Calculated properties

Within r2SCAN, BaPt₅ (space group P6/mmm) is found to have a shear modulus of 68 GPa and a Young's modulus of 179 GPa.